Simulation summary

1. SnH4 (I-43m, No. 217): MACE-MPA-0+D3(BJ) (machine-learned potential) volume 22 Å3/atom
2. Mg2YAsO6 (R3, No. 146), R3 configuration, 23% heteroatomic pairs: DFT-r2SCAN volume 11 Å3/atom
3. C10H14O4Pt (P-1, No. 2), -2.4% biaxial strain parallel to (001): DD-RSH-CAM calculated lowest direct band-gap energy E_dir 5.529 eV
4. Ta2WFe (P4/mmm, No. 123), ferromagnetic (110) planes stacked antiferromagnetically: BLYP+SOC electronic density of states near the Fermi level (within about 0.4 eV) 0.764 states/eV per atom, maximum spin magnetic moment on a single atom 0.323 μ_B, maximum magnitude of the site-projected orbital moment 0.027 μ_B
5. GeSi7 (R-3m, No. 166), +1.6% biaxial strain parallel to (0001): DFT (LDA) volume 22 Å3/atom
6. Mg2Hg2ZnSe5 (R3m, No. 160): PET-OMat-S (machine-learned potential) second-order elastic constant C44 14.70 GPa, ν_H 0.335, v_L (polycrystal) 3.510 km s⁻¹, transverse elastic wave velocity in the polycrystal 1.747 km s⁻¹, Debye temperature Θ_D from the average sound velocity 192.7 K
7. Ti5Cu3Pt2 (P3m1, No. 156): PET-OMat-S (machine-learned potential) (remark: without LO-TO splitting) highest optical phonon frequency at Γ 280 cm^-1
8. HfCo2Sn (Pm-3m, No. 221): DFT-PBEsol (remark: doubtful) nearest-neighbor distance averaged over all atoms 2.654 angstrom